Simulation summary

Crystal  Symmetry  Theory  Remark  Energy of mixing from LiAuBr2 and NaAuBr2 in the R-3m structure [meV/atom]
sodium lithium gold bromide (Na3LiAu4Br8)  R-3m  HSE06  doubtful: it includes the strain energy of another functional's geometry  4.435